compound	case	functional	remark	result
aqueous complexation reaction Au(H<sub>2</sub>O)<sub>2</sub>⁺ + C<sub>2</sub>H<sub>2</sub>N<sub>3</sub>⁻ = Au(C<sub>2</sub>H<sub>3</sub>N<sub>3</sub>)(OH)⁰ + H<sub>2</sub>O	ligand, in any protonation state: 1,2,4-triazole	DLPNO-CCSD(T)/CBS//B3LYP-D4 plus ωB97M-V/SMD solvation with no outer waters	the same calculation in ωB97M-V/SMD missed its lab check; the method's mean absolute error on like measurements is 9.5 log units	log K for binding at 25 °C 22.3
amorphous phase of In-Ga-Zn-O with 1:4:1 cation stoichiometry	O atom (bonded to 1 In and 3 Ga; 3.05 Å from the defect) at an O vacancy (charge 0; the missing O was bonded to 1 In and 2 Ga; nearest metals Ga at 1.3 Å, Ga at 1.7 Å, In at 2.5 Å, Ga at 3.1 Å and Ga at 3.4 Å)	HSE06 on r²SCAN geometries	such values missed their lab check; a learned potential made the glass	oxygen-17 quadrupolar coupling C_Q 1.81 MHz
gas-phase reaction Sr(iPrCp)2 → Sr(iPrCp) + iPrCp	-	a collision-limit estimate on ωB97M(2)//PBE0-D3(BJ)	not checked against measurements	maximum possible log10 k∞ at 200 °C, k∞ in s⁻¹ -20.2; maximum possible log10 k∞ at 300 °C, k∞ in s⁻¹ -13.0; maximum possible log10 k∞ at 400 °C, k∞ in s⁻¹ -8.0
Si(100)-(2×1) with H-Si-Si-H surface dimers (one H per dimer atom)	reaction Si-H* + SiH3Me → Si-SiH2Me* + H2 (SiH3Me = methylsilane), 1.18 nm² surface unit cell	optB88-vdW//r²SCAN+rVV10	r2SCAN+rVV10 missed its lab check on barriers	barrier height measured from the adsorbed state 2.28 eV; E<sub>TS</sub> relative to the separated reactants 1.95 eV